First-principles data

According to RPBE//r2SCAN+rVV10, the reaction O-H* + O-SnCl3* → (O)2SnCl2* + HCl (later ligand exchange; following O-H* + SnCl4 → O-SnCl3* + HCl; the grafted Sn is bonded to one O and one OH of the surface) on amorphous SiO2 surface with an OH density of 4.1 nm⁻² (1.45 nm² surface cell) (remark: not checked against measurements; one patch of a glass that a learned potential made) has a reaction energy with products at infinite separation of 0.55 eV, a reaction energy to the adsorbed products, before desorption of 0.53 eV and a desorption energy of the gas-phase product of 0.02 eV. At the optB88-vdW//rev-vdW-DF2 level, the cleavage of HCOOH* into CHOH* and O* on the (0001) face of ruthenium predosed with 3.1 Me-amd per square nanometre (1.59 nm² cell, Me-amd: N,N'-dimethylacetamidinate) (remark: not checked against measurements; an adsorbed state may be short-lived) shows a reaction energy relative to isolated adsorbed species, without coadsorbate interactions of -0.52 eV. At the optB88-vdW//rev-vdW-DF2 level, the reaction Hhfac* → hfac* + H* on Rh(100) (Hhfac: hexafluoroacetylacetone (enol), hfac: hexafluoroacetylacetonate) (remark: not checked against measurements) shows a reaction energy relative to isolated adsorbed species, without coadsorbate interactions of 0.00 eV. According to RPBE//rev-vdW-DF2, the elementary step CHCHCHCCH* + * → CHCHCH* + CHC* on Al-terminated NiAl(100) (remark: not checked against measurements) has a reaction energy relative to isolated adsorbed species, without coadsorbate interactions of 0.02 eV. According to optB88-vdW//rev-vdW-DF2, the reaction CH3I* → CH3* + I* on Al/Cu-terminated θ-CuAl2(101) (remark: not checked against measurements) has a reaction energy relative to isolated adsorbed species, without coadsorbate interactions of -1.71 eV. At the optB88-vdW//rev-vdW-DF2 level, the reaction CH3CH2I* → C2H5* + I* on Ir(111) precovered with 7.8 Cl per nm² (1.03 nm² cell) (remark: not checked against measurements; the layer rearranges into a higher form than its reference, and a lower one may exist; the search may have missed a lower arrangement of the layer) shows a reaction energy relative to isolated adsorbed species, without coadsorbate interactions of -0.18 eV. According to r2SCAN+rVV10//rev-vdW-DF2, the reaction H2* → 2 H* on Al-terminated γ-TiAl(110) precovered with 7.3 I per nm² (1.37 nm² cell) (remark: not checked against measurements; the surface itself rearranges; the layer rearranges into a lower form than its reference; an adsorbed state may be short-lived; the search may have missed a lower arrangement of the layer; may include a further rebuilding of the surface; the slab's lower magnetic state isn't used) has a reaction energy relative to isolated adsorbed species, without coadsorbate interactions of -2.15 eV. At the optB88-vdW//rev-vdW-DF2 level, SiCl2F2* → SiClF2* + Cl* on Co/Si-terminated CoSi2(110) (remark: not checked against measurements) shows a reaction energy relative to isolated adsorbed species, without coadsorbate interactions of -0.77 eV. At the optB88-vdW//rev-vdW-DF2 level, the step NH3* + O* → NH2* + OH* on Mo5Si3(110) with Si termination (remark: not checked against measurements) shows a reaction energy relative to isolated adsorbed species, without coadsorbate interactions of -0.15 eV. At the rev-vdW-DF2//r2SCAN+rVV10 level, the etch step (*P)2(*PH)GaF → the surface without it + GaF(g) (GaF leaving; once the site has reacted with 1 HF) on clean (110) surface of GaP (1.25 nm² surface cell) (remark: not checked against measurements) shows a ΔE_rxn (to separated products) of 2.36 eV and a desorption energy of the volatile product of 0.85 eV. According to RPBE//r2SCAN+rVV10, the etch step (*Ge)GeF3 + F(g) → *Ge• + GeF4(g) (F• breaking the last Ge-Ge back bond) on H-terminated Ge(111) with one H per top-layer Ge atom (1.25 nm² surface cell) (remark: not checked against measurements) has an energy of the separated products relative to the separated reactants, at the most favourable site found of -2.63 eV. At the r2SCAN+rVV10//rev-vdW-DF2 level, Mo(NH2)Cl5_ads + H_ads → Mo(NH2)Cl4_ads + HCl_ads on Mo2N(001) (β phase, Mo/N-terminated) (remark: this method puts whole depositions too far uphill; may include the slab's own magnetism) shows a reaction energy relative to isolated adsorbed species, without coadsorbate interactions of -0.99 eV. At the r2SCAN+rVV10//rev-vdW-DF2 level, SiCl3CH3* → CH3* + SiCl3* on Si/Ti-terminated Ti5Si3(0001) (remark: not checked against measurements; run without spin, with rev-vdW-DF2's change with spin added; the program warned about an electronic state) shows a reaction energy relative to isolated adsorbed species, without coadsorbate interactions of -2.50 eV. At the r2SCAN+rVV10//rev-vdW-DF2 level, the reaction CH2C* → CHC* + H* on Al-terminated Ni2Al3(10-11) (remark: not checked against measurements) shows a reaction energy relative to isolated adsorbed species, without coadsorbate interactions of 0.63 eV. According to optB88-vdW//rev-vdW-DF2, HCOOH* → HCOO* + H* on Mo(110) already carrying 1.7 × 10¹⁴ (CH3)3CN/cm² (surface cell area 1.75 nm²) (remark: not checked against measurements) has a reaction energy relative to isolated adsorbed species, without coadsorbate interactions of -1.24 eV. At the r2SCAN+rVV10//rev-vdW-DF2 level, the ethylcyclopentadienyl elimination step Al(N(CH3)2)(EtCp)* ⟶ Al(N(CH3)2)* + EtCp* on a RuAl(110) slab with mixed Al/Ru termination (remark: this method puts whole depositions too far uphill; an adsorbate's ring lies on the surface, and has nearly left its metal; the slab's lower magnetic state isn't used) shows a reaction energy relative to isolated adsorbed species, without coadsorbate interactions of -0.34 eV. At the rev-vdW-DF2 level, the splitting of SiF2CH3* into CH3* and SiF2* on the (010) face of NiSi terminated by nickel and silicon (b the shortest axis, c the longest) (remark: not checked against measurements) shows a reaction energy relative to isolated adsorbed species, without coadsorbate interactions of -0.37 eV. At the r2SCAN+rVV10//rev-vdW-DF2 level, CH3CNCH3(ads) → CH3NCCH2(ads) + H(ads) on Al/Cu-terminated η2-CuAl(001) in the b < c < a axis setting (remark: not checked against measurements) shows a reaction energy relative to isolated adsorbed species, without coadsorbate interactions of 0.21 eV. According to rev-vdW-DF2, the reaction AlHF2* → AlF2* + H* on Pt(111) (remark: this method puts whole depositions too far uphill) has a reaction energy relative to isolated adsorbed species, without coadsorbate interactions of -1.68 eV. At the optB88-vdW//rev-vdW-DF2 level, the reaction Al(CH3CH(CH2)CH3)3I* → Al(CH3CH(CH2)CH3)2I* + CH3CH(CH2)CH3* on Al-terminated D023-ZrAl3(110) (remark: this method puts whole depositions too far uphill; an adsorbate has partly split) shows a reaction energy relative to isolated adsorbed species, without coadsorbate interactions of -0.21 eV. According to PBE0-D3(BJ) on r2SCAN+rVV10 geometries, the reaction Ti-O + HF → Ti-F + H-O of one molecule with one Ti-O bond in amorphous phase of SrTiO3 (averaged over 3 representative bonds) (remark: the same calculation in r2SCAN+rVV10 missed its lab check on reaction energies; a learned potential made the glass; the search is unsure in glasses with a metal; many such bonds gave no path; at some sites the attacked bond doesn't fully break) has an overall reaction energy from the free gas molecule and guest-free glass to the product (negative if downhill) of -0.94 eV.